Calculated properties

diamond cubic Si (Fd-3m), interstitial vanadium (V, which isn't a vacancy), charge +2, spin 3/2, about Td symmetry, nucleus: Si with 4 Si at 2.34 to 2.35 Å, 4.82 Å from the atom with the most spin, mean of 4 alike
functional: r2SCAN on HSE06 geometries
remark: the isotropic part lacks core polarization
isotropic ²⁹Si hyperfine coupling a: -7.90 MHz
axial ²⁹Si hyperfine coupling b (A∥ = a + 2b): -0.94 MHz

4H-SiC (P63mc), F on C's site, 4H polytype, charge 0, spin 1/2, on the quasi-cubic site of C, about Cs symmetry, nucleus: Si with 4 C at 1.87 to 1.89 Å, 3.33 Å from the atom with the most spin
functional: DD-PBE0 on HSE06 geometries
remark: the isotropic part lacks core polarization
isotropic ²⁹Si hyperfine coupling a: -40.1 MHz
axial ²⁹Si hyperfine coupling b (A∥ = a + 2b): -3.57 MHz

β-Si3N4 (P63/m), Al on Si's site next to interstitial O, charge 0, spin 1/2, about C1 symmetry, nucleus: Si with 4 N at 1.72 to 1.74 Å, 3.07 Å from the atom with the most spin
functional: DD-PBE0 on HSE06 geometries
remark: the isotropic part lacks core polarization
isotropic ²⁹Si hyperfine coupling a: 12.5 MHz
axial ²⁹Si hyperfine coupling b (A∥ = a + 2b): -0.32 MHz